PBE run on chalcopyrite MgSiAs2 (I-42d) finished: volume = 24.1 Å³ per atom
PBE run on WTi3C4 (R-3m), (11-20) surface, 7.6 Å film finished: calculated band gap = 0.00 eV